Simulation summary

* Cr4RuW (space group F-43m, No. 216), recoil-free γ-ray resonance absorption by ruthenium-99: DFT (r2SCAN) isomer shift against Ru metal (Ru) -0.06 mm/s, quadrupole coupling (Ru) 0.00 mm/s
* AgCl4Rh (space group C2/m, No. 12): r2SCAN+rVV10 electron mass (along b) 0.69 m_e, electron mass (along a) 3.5 m_e
* CrCuNi6 (space group P4/mmm, No. 123): DFT (r2SCAN) absorption of a small sphere in water (400 to 700 nm) 11 μm²/μm³, absorption of a small sphere in water (700 to 1350 nm) 2.7 μm²/μm³
* Ir2MgNb (space group I4/mmm, No. 139): DFT (r2SCAN) resistivity times mean free path along worst axis 119 ×10⁻¹⁶ Ω m²
* FeB-type NiY: DFT (r2SCAN) nearest neighbours (Ni–Ni) 2.47 Å, nearest neighbours (Y–Ni) 2.87 Å
* zinc-blende CoO (space group F-43m): r2SCAN+U mean Bader charge (Co) 1.29 e, mean Bader charge (O) -1.29 e
* scheelite-type F4LiLu: hybrid DFT (HSE06) calculated band gap 10.1 eV [observed: band gap 10.4 eV (scheelite, single crystal)]
* AgSn5Te6 (space group C2/m, No. 12): r2SCAN+rVV10 elastic constant (C11) 77.2 GPa, elastic constant (C12) 32.8 GPa, elastic constant (C13) 41.5 GPa, elastic constant (C22) 73.0 GPa, elastic constant (C23) 39.4 GPa, elastic constant (C33) 67.0 GPa
* AgGeInTe4 (space group I-4, No. 82): r2SCAN+rVV10 bulk over shear modulus 1.92, longitudinal sound speed 3.05 km/s, transverse sound speed 1.69 km/s, mean sound speed 1.88 km/s, Debye temperature 176 K, minimum lattice thermal conductivity 0.35 W/(m K)
* Ga3Ge (space group Pm-3m, No. 221): DFT (r2SCAN) field gradient Vzz (Ga) 0.16 ×10²¹ V/m², field gradient's asymmetry (Ga) 0.00, quadrupole coupling size (Ga) 0.659 MHz, highest NQR line (Ga) 0.330 MHz, field gradient Vzz (Ge) 0.00 ×10²¹ V/m²
* BaPtAuSn2 (space group P4/nmm): DFT (r2SCAN) unscreened plasma energy of free electrons 4.71 eV, least unscreened plasma energy over polarisations 3.76 eV, lowest plasmon 11.16 eV, plasmonic quality −ε1/ε2 at 633 nm 0.61, sunlight absorbed by an opaque piece 39 %, daylight through a 10 nm film 34 %
* MnPaRbS3 (space group Cmcm, No. 63): r2SCAN+rVV10 mean Bader charge (Rb) 0.83 e, mean Bader charge (Mn) 0.90 e, mean Bader charge (Pa) 2.06 e, mean Bader charge (S) -1.26 e
* Al16Co7Zr6 (space group Fm-3m, No. 225): DFT (r2SCAN) states at the Fermi level per eV per atom of its element (Zr 4d) 0.71, states at the Fermi level per eV per atom of its element (Co 3d) 0.69, states at the Fermi level per eV per atom of its element (Al 3p) 0.20
* C11H18O3S2 (space group P2_1, No. 4): r2SCAN+rVV10 mean electron effective mass 1.90 electron masses
* Al6LaY2 (space group P6/mmm, No. 191): DFT (r2SCAN) interband ε2 (3 eV) 16, interband ε2 (5 eV) 7.9
* Fe2O9Sr3Te (space group P-3m1, No. 164): r2SCAN+U distance to the next valence band of its spin 0.00 eV